Simulation summary

[TASK] near-interfacial C-on-O defect (H added) in Al2O3 (amorphous) on In2O3(001) (bixbyite), 2.5 Å into the bixbyite In2O3 from interface 1 (remark: one site in one model; the passivant doesn't stay bonded at the defect; includes a wider rearrangement of the stack; its depth differs with its charge; the same calculation in HSE06 missed its lab check): E_V-referenced ε(+3/-1) of bixbyite In2O3 = 2.01 eV